HISS+SOC gives the (11-20) surface of ZnGa4As4S (R3m) (7.9 Å film) an ionization potential of 5.77 eV.
PET-OMAD-S (machine-learned potential) predicts that cubic YAuAgAl (#216) (remark: without LO-TO splitting) has a highest-frequency Γ mode without LO–TO splitting of 199 1/cm.
PET-MAD-S 1.6 (machine-learned potential) predicts that orthorhombic Y2Ga6As7N (#38) has an E_f of -0.48 eV/atom.
r²SCAN predicts that a (010) slab of monoclinic Mg3Zn3S5Se (#8) (slab thickness = 17.7 Å) has a conduction band minimum below the vacuum level of 3.13 eV.